Simulation summary

compound & space group & method & atomic volume [A^3/atom] \\
\hline
VRu$_2$O$_6$ & C2/c & PBE+U & 11 \\